Computed values

Q: What does r2SCAN+rVV10 give for NbSe4Sn (space group P312, trigonal) (remark: the magnetic order is undecided)?
A: The net magnetic moment μ is 0.2 Bohr magnetons per atom.

Q: What does r2SCAN+U+rVV10 give for Bi3NiO6 (space group P-1, triclinic)?
A: The density is 8.83 g cm⁻³ and the ΔE vs. competing phases is 123 meV atom⁻¹.